{"compound": "PdSnGe", "space_group": "#216", "system": "Mössbauer signal from 119Sn nuclei", "method": "DFT-r2SCAN", "Sn isomer shift relative to CaSnO3 or SnO2 [mm/s]": 2.13, "Sn quadrupole splitting [mm/s]": 0.00}
{"compound": "BaAg2SnSe4", "space_group": "#40", "system": "Mössbauer signal from 119Sn nuclei", "method": "r2SCAN+rVV10", "Sn isomer shift relative to CaSnO3 or SnO2 [mm/s]": 1.64, "Sn quadrupole splitting [mm/s]": 0.51, "principal EFG component Vzz at the Sn site [×10²¹ V/m²]": -6.05, "Sn quadrupolar asymmetry parameter ηQ": 0.34}
{"compound": "SnNb3Se6", "space_group": "#182", "system": "Mössbauer signal from 119Sn nuclei", "method": "DFT-r2SCAN", "Sn isomer shift relative to CaSnO3 or SnO2 [mm/s]": 3.74, "Sn quadrupole splitting [mm/s]": -0.01, "principal EFG component Vzz at the Sn site [×10²¹ V/m²]": 0.073, "Sn quadrupolar asymmetry parameter ηQ": 0.00}
{"compound": "TiFeCuSn", "space_group": "#216", "system": "Mössbauer signal from 119Sn nuclei", "method": "DFT-r2SCAN", "Sn isomer shift relative to CaSnO3 or SnO2 [mm/s]": 1.22, "Sn quadrupole splitting [mm/s]": 0.00, "principal EFG component Vzz at the Sn site [×10²¹ V/m²]": 0.052, "Sn quadrupolar asymmetry parameter ηQ": 0.00}
{"compound": "Sc2PtSn", "space_group": "P4/mmm", "system": "119Sn Mössbauer spectrum", "method": "DFT-r2SCAN", "Sn isomer shift relative to CaSnO3 or SnO2 [mm/s]": 2.01, "Sn quadrupole splitting [mm/s]": 1.20, "principal EFG component Vzz at the Sn site [×10²¹ V/m²]": -14.4, "Sn quadrupolar asymmetry parameter ηQ": 0.00}
{"compound": "Ni3SnSb5", "space_group": "#10", "system": "Mössbauer signal from 119Sn nuclei", "method": "DFT-r2SCAN", "Sn isomer shift relative to CaSnO3 or SnO2 [mm/s]": 2.24, "Sn quadrupole splitting [mm/s]": 0.86, "principal EFG component Vzz at the Sn site [×10²¹ V/m²]": -9.82, "Sn quadrupolar asymmetry parameter ηQ": 0.61}
{"compound": "Nb2Ru5SnB2", "space_group": "#127", "system": "Mössbauer signal from 119Sn nuclei", "method": "DFT-r2SCAN", "Sn isomer shift relative to CaSnO3 or SnO2 [mm/s]": 1.25, "Sn quadrupole splitting [mm/s]": -0.75, "principal EFG component Vzz at the Sn site [×10²¹ V/m²]": 9.00, "Sn quadrupolar asymmetry parameter ηQ": 0.00}
{"compound": "Mg2Au4InSn", "space_group": "#166", "system": "Mössbauer signal from 119Sn nuclei", "method": "DFT-r2SCAN", "Sn isomer shift relative to CaSnO3 or SnO2 [mm/s]": 2.24, "Sn quadrupole splitting [mm/s]": -0.08, "principal EFG component Vzz at the Sn site [×10²¹ V/m²]": 0.98, "Sn quadrupolar asymmetry parameter ηQ": 0.00}